Calculated properties

Formula, Case, Theory, Remark, 0 K thermochemical threshold energy [eV]
PtO⁻ formation through loss of neutral OH in DEA to gaseous PtO(OH), -, CCSD(T)//ωB97X-D3(BJ), not checked against measurements; some of this molecule's thresholds have a large triples correction; spin-contaminated, 1.27
"e + Mg(NH2) → Mg+ + NH2- + e (ion-pair production, gas phase)", -, r2SCAN-D4//ωB97X-D3(BJ), not checked against measurements, 8.89
gas-phase electron-impact dissociative ionization IrO2I + e⁻ → O⁺ + IrOI + 2e⁻, -, PBE0-D3(BJ)//ωB97X-D3(BJ), "not checked against measurements; includes a large, rough spin-orbit shift; a ground state's spin is unsure", 18.92
gas-phase dissociative electron attachment e⁻ + Mo(allyl)(CO) → Mo(allyl)⁻ + CO, -, ωB97M-V//ωB97X-D3(BJ), not checked against measurements; a ground state's spin is unsure, 0.88
the gas-phase dissociative ionization e⁻ + W(NtBu)(NMe2) → W(NtBu) + NMe2⁺ + 2 e⁻, -, r2SCAN-D4//ωB97X-D3(BJ), "not checked against measurements; a ground state's spin is unsure; the ion is taken intact, though it has a lower isomer", 12.27
the gas-phase dissociative ionization e⁻ + MoO2(OEt) → MoO2⁺ + OEt + 2 e⁻, -, CCSD(T)//ωB97X-D3(BJ), not checked against measurements; some of this molecule's thresholds have a large triples correction; a structure keeps a stray imaginary mode, 13.06
gas-phase dissociative attachment (e + Al(NH3) → NH3 + Al⁻), -, B2GP-PLYP-D3(BJ)//ωB97X-D3(BJ), not checked against measurements; a structure keeps a stray imaginary mode, 0.17
gas-phase dissociative ionization e⁻ + ZnMe2(NH3) → ZnMe(NH3) + CH3⁺ + 2 e⁻, -, CCSD(T)//ωB97X-D3(BJ), not checked against measurements, 13.06
gas-phase dissociative ionization e⁻ + TiCpF3 → TiCpF2 + F⁺ + 2 e⁻, -, r2SCAN-D4//ωB97X-D3(BJ), not checked against measurements, 23.14
the gas-phase dissociative ionization e⁻ + RuMeCl3 → RuMeCl2⁺ + Cl + 2 e⁻, -, ωB97M-V//ωB97X-D3(BJ), not checked against measurements; a ground state's spin is unsure, 11.72
gas-phase electron-impact dissociative ionization e + CI3 → CI2⁺ + I + 2e, -, ωB97M-V//ωB97X-D3(BJ), not checked against measurements, 10.06
gas-phase dissociative electron attachment e⁻ + SiH3(dmp) → SiH2(dmp) + H⁻, dmp: 3-dimethylaminopropyl, ωB97M-V//ωB97X-D3(BJ), not checked against measurements, 3.12
the gas-phase dissociative electron attachment e⁻ + Nb(OMe)3 → Nb(OMe)2 + OCH3⁻, -, B2GP-PLYP-D3(BJ)//ωB97X-D3(BJ), not checked against measurements, 2.71
the gas-phase dissociative electron attachment e⁻ + AlMePh → AlMe + Ph⁻, -, PBE0-D3(BJ)//ωB97X-D3(BJ), not checked against measurements, 1.48
the gas-phase ion-pair formation e⁻ + RuCl2(CO) → RuCl(CO)⁺ + Cl⁻ + e⁻, -, ωB97M-V//ωB97X-D3(BJ), not checked against measurements, 8.27
gas-phase electron-impact dissociative ionization SbH2(NH2) + e⁻ → H⁺ + SbH(NH2) + 2e⁻, -, ωB97M-V//ωB97X-D3(BJ), not checked against measurements, 16.12